Nb2O5 (Pmmn) by r2SCAN+rVV10 (remark: doubtful: it includes the strain energy of another functional's geometry) -> total energy with respect to the Pbam structure -107.5 meV/atom
Ta2O5 (I4/mmm) by LDA -> total energy with respect to the Pbam structure 57.28 meV/atom
cubic spinel zinc orthosilicate by PBEsol -> total energy with respect to the Pbam structure -30.47 meV/atom